DFT results

We ran MACE-MPA-0 (machine-learned potential) on W5Nb2 [R-3m] and found that its G_VRH is 123.1 GPa, its Hill-averaged Young's modulus is 327.7 GPa, its C11 is 481.2 GPa, its C12 is 235.7 GPa, its C13 is 256.3 GPa and its C33 is 455.0 GPa.
We ran PBEsol on ordered Mg0.25Zn0.75Po [P-43m] and found that its G_VRH is 14.40 GPa, its Hill-averaged Young's modulus is 38.45 GPa, its C11 is 51.59 GPa, its C12 is 32.52 GPa, its C44 is 18.99 GPa and its Poisson's ratio (Hill) is 0.335.